First-principles data

crystal; symmetry; method; remark; result
tetragonal Fe2BaSi2N; I4/mmm; MACE-MPA-0 (machine-learned potential); -; volume per atom 16.0 Å^3/atom
tetragonal Al3SrSi; I4mm; MS-PBEl; -; volume per atom 21.6 Å^3/atom
K2NiF4-type ZrBa2O4; -; HSE; -; calculated energy band gap 4.60 eV
Ga2Se3; I41md; r²SCAN; without LO-TO splitting; highest Γ-point phonon frequency 304 cm⁻¹